DFT results

Within r2SCAN, intrinsic part, bands filled at 300 K, LaBiS (space group P4/nmm) is found to have a spin Hall conductivity in r2SCAN of 120 ħ/e S/cm and a spin Hall conductivity in r2SCAN with the spin along its own flow of 10 ħ/e S/cm.
Within r2SCAN, intrinsic part, bands filled at 300 K, CdBi2 (space group P21/c) is found to have a spin Hall conductivity in r2SCAN of 664 ħ/e S/cm and a spin Hall conductivity in r2SCAN with the spin along its own flow of 205 ħ/e S/cm.
Ba2Pt5Au (space group P2/m) was studied in r2SCAN, intrinsic part, bands filled at 300 K, where its spin Hall conductivity in r2SCAN equals 413 ħ/e S/cm and its spin Hall conductivity in r2SCAN with the spin along its own flow equals 739 ħ/e S/cm.
B1 TaC was studied in r2SCAN, intrinsic part, bands filled at 300 K, where its spin Hall conductivity in r2SCAN equals -251 ħ/e S/cm and its spin Hall conductivity in r2SCAN with the spin along its own flow equals 0 ħ/e S/cm.
Within r2SCAN, intrinsic part, bands filled at 300 K, RbOs2O6 (space group Fd-3m) is found to have a spin Hall conductivity in r2SCAN of 185 ħ/e S/cm and a spin Hall conductivity in r2SCAN with the spin along its own flow of 0 ħ/e S/cm.
Within r2SCAN, intrinsic part, bands filled at 300 K, CaTl2 (space group P63/mmc) is found to have a spin Hall conductivity in r2SCAN of 301 ħ/e S/cm and a spin Hall conductivity in r2SCAN with the spin along its own flow of 213 ħ/e S/cm.
Within r2SCAN, intrinsic part, bands filled at 300 K, PaGe3 (space group Pm-3m) is found to have a spin Hall conductivity in r2SCAN of -489 ħ/e S/cm and a spin Hall conductivity in r2SCAN with the spin along its own flow of 0 ħ/e S/cm.
VW (space group Cmmm) was studied in r2SCAN, intrinsic part, bands filled at 300 K, where its spin Hall conductivity in r2SCAN equals -336 ħ/e S/cm and its spin Hall conductivity in r2SCAN with the spin along its own flow equals 165 ħ/e S/cm.
Within r2SCAN, intrinsic part, bands filled at 300 K, Pt3AuInBi2Te (space group P3m1) is found to have a spin Hall conductivity in r2SCAN of 240 ħ/e S/cm and a spin Hall conductivity in r2SCAN with the spin along its own flow of 459 ħ/e S/cm.
Within r2SCAN, intrinsic part, bands filled at 300 K, Ta4CN3 (space group P-3m1) is found to have a spin Hall conductivity in r2SCAN of -246 ħ/e S/cm and a spin Hall conductivity in r2SCAN with the spin along its own flow of 349 ħ/e S/cm.
TaW2 (space group P-3c1) was studied in r2SCAN, intrinsic part, bands filled at 300 K, where its spin Hall conductivity in r2SCAN equals -1111 ħ/e S/cm and its spin Hall conductivity in r2SCAN with the spin along its own flow equals 234 ħ/e S/cm.
Within r2SCAN, intrinsic part, bands filled at 300 K, Hf3Ta7C6 (space group Pm) is found to have a spin Hall conductivity in r2SCAN of -1182 ħ/e S/cm and a spin Hall conductivity in r2SCAN with the spin along its own flow of 129 ħ/e S/cm.
Within r2SCAN, intrinsic part, bands filled at 300 K, Ag4Pd4Au2Po4Te7 (space group C2/m) is found to have a spin Hall conductivity in r2SCAN of 750 ħ/e S/cm and a spin Hall conductivity in r2SCAN with the spin along its own flow of 336 ħ/e S/cm.
Within r2SCAN, intrinsic part, bands filled at 300 K, Bi2SbAs (space group Fd-3m) is found to have a spin Hall conductivity in r2SCAN of 1332 ħ/e S/cm and a spin Hall conductivity in r2SCAN with the spin along its own flow of 0 ħ/e S/cm.
BiPo3Te2 (space group P-3m1) was studied in r2SCAN, intrinsic part, bands filled at 300 K, where its spin Hall conductivity in r2SCAN equals 655 ħ/e S/cm and its spin Hall conductivity in r2SCAN with the spin along its own flow equals 103 ħ/e S/cm.
Within r2SCAN, intrinsic part, bands filled at 300 K, Ta5VC3 (space group P31m) is found to have a spin Hall conductivity in r2SCAN of -1040 ħ/e S/cm and a spin Hall conductivity in r2SCAN with the spin along its own flow of 192 ħ/e S/cm.
Hf4Ta8Sb3As (space group Cm) was studied in r2SCAN, intrinsic part, bands filled at 300 K, where its spin Hall conductivity in r2SCAN equals -842 ħ/e S/cm and its spin Hall conductivity in r2SCAN with the spin along its own flow equals 429 ħ/e S/cm.
Within r2SCAN, intrinsic part, bands filled at 300 K, ordered Hf0.75Zr0.25Ta2Sb0.75As0.25 (space group Pmm2) is found to have a spin Hall conductivity in r2SCAN of -806 ħ/e S/cm and a spin Hall conductivity in r2SCAN with the spin along its own flow of 421 ħ/e S/cm.
Within r2SCAN, intrinsic part, bands filled at 300 K, HfWTe (space group P4/nmm) is found to have a spin Hall conductivity in r2SCAN of -51 ħ/e S/cm and a spin Hall conductivity in r2SCAN with the spin along its own flow of 106 ħ/e S/cm.
TlAgTe2 (space group I-42d) was studied in r2SCAN, intrinsic part, bands filled at 300 K, where its spin Hall conductivity in r2SCAN equals 17 ħ/e S/cm and its spin Hall conductivity in r2SCAN with the spin along its own flow equals 1 ħ/e S/cm.
Pt5InBi (space group P4/mmm) was studied in r2SCAN, intrinsic part, bands filled at 300 K, where its spin Hall conductivity in r2SCAN equals 28 ħ/e S/cm and its spin Hall conductivity in r2SCAN with the spin along its own flow equals 25 ħ/e S/cm.
MgBi2 (space group R-3m) was studied in r2SCAN, intrinsic part, bands filled at 300 K, where its spin Hall conductivity in r2SCAN equals 136 ħ/e S/cm and its spin Hall conductivity in r2SCAN with the spin along its own flow equals 288 ħ/e S/cm.
Within r2SCAN, intrinsic part, bands filled at 300 K, TlBiSb (space group P-6m2) is found to have a spin Hall conductivity in r2SCAN of 830 ħ/e S/cm and a spin Hall conductivity in r2SCAN with the spin along its own flow of 271 ħ/e S/cm.
Ta3Zn2GaC (space group Fd-3m) was studied in r2SCAN, intrinsic part, bands filled at 300 K, where its spin Hall conductivity in r2SCAN equals -1502 ħ/e S/cm and its spin Hall conductivity in r2SCAN with the spin along its own flow equals 0 ħ/e S/cm.